First-principles data

Within r²SCAN+rVV10 with HSE06 band edges, the TiN(100) [Fm-3m]/Ca4Sb2O(001) [I4/mmm] interface (remark: this method failed a lab check: a barrier's change between two metals on one substrate) is found to have an electron Schottky barrier of 0.341 eV and a hole Schottky barrier of 1.02 eV.